{"formula": "R-phase NiTi", "sg": "P-3", "case": "ε = +1% along [0001], all other strain components zero", "xc": "MACE-MPA-0 (machine-learned potential)", "energy relative to the unstrained cell [meV/atom]": 0.768, "uniaxial stress, positive in tension [GPa]": 1.776}